DFT results

Crystal	System	Theory	Remark	Harmonic wavenumber [cm-1]	Harmonic wavenumber with D in place of H [cm-1]
low-cristobalite SiO2(101) (single-silanol coverage: 4.9 nm⁻²)	band of the Hf-N stretch of NH2 bonded to Hf and N (one mode per cell) at the reacting site after the step O-HfCl3* + N2H4 → O-HfCl2(NHNH2)* + HCl (earlier: HfCl4 binds at O-H and loses Cl as HCl), 1.6 nm² per periodic cell	r²SCAN+rVV10	such values missed their lab check in r2SCAN+rVV10; the product may have lower forms; less sure, as it couples to atoms that were held	353	332